Calculated properties

We ran r²SCAN+D3(BJ) on Te substituting for Sb (site 1 of 3) in In2Al2PSb3 (space group P1) (1 in 12) and found that its substitutional energy is 0.4 eV. We ran DFT (r2SCAN) on indium substituting for tin (In_Sn) in MgGa2SnN4 (space group I-42m, tetragonal) (1 of 4 replaced) and found that its substitutional energy is 1.6 eV. When Zr substituting for Ti (next to 6 Al and 6 Ti) in TiAl (space group Pmma) (1 in 16) is calculated with PET-MAD-S 1.6 (machine-learned potential), the substitutional energy is 0.3 eV. When tellurium substituting for iodine (Te_I) in H6AlO4I (space group C2/c, monoclinic) (1 of 4 replaced) is calculated with AM05 (remark: doubtful: it includes the strain energy of another functional's geometry), the substitutional energy is 2.5 eV. When lead substituting for antimony (Pb_Sb) (site 3 of 4) in Sb2S3 (space group P-1, triclinic) (1 of 16 replaced) is calculated with DFT (LDA) (remark: doubtful: it includes the strain energy of another functional's geometry), the substitutional energy is -0.2 eV. When rhodium substituting for ruthenium (Rh_Ru) in B2 TiRu (space group Pm-3m, cubic) (1 of 16 replaced) is calculated with MS-PBEl (remark: doubtful: it includes the strain energy of another functional's geometry), the substitutional energy is 0.0 eV. When Ag substituting for Mo in Mo2C (space group P-31m) (1 in 18) is calculated with DFT (r2SCAN), the substitutional energy is 2.4 eV. When platinum substituting for gold (Pt_Au) in CaAu4Cd2 (space group I4/mmm, tetragonal) (1 of 16 replaced) is calculated with DFT-PBEsol, the substitutional energy is 0.0 eV.